Formula & System & Theory & Remark & Result \\
\hline
amorphous HfO$_2$ bearing 6.7 OH groups per square nanometer & I atom (bonded to Hf of the surface; accepting an H bond from O) of reacted HI (split into I (on Hf) and H (on O)), adsorption density 0.84 nm⁻² & PBEsol ΔSCF on r2SCAN+rVV10 geometries & its lab check passed, but had no case like this; one small patch, and a learned potential made the glass; other products may be lower & I 3d5/2 binding energy (referenced to the vacuum level of the adsorbate-free surface, calibrated to one measured line) 622.95 eV \\
bare W(110) & I atom (bonded to 3 W of the surface) of reacted EtI (split into C2H5 (on W) and I (on W)), coverage 0.88 per nm² & RPBE ΔSCF on r2SCAN+rVV10 geometries & its lab check passed, but had no case like this; other products may be lower & I 3d5/2 binding energy (referenced to the Fermi level, calibrated to one measured line) 620.27 eV \\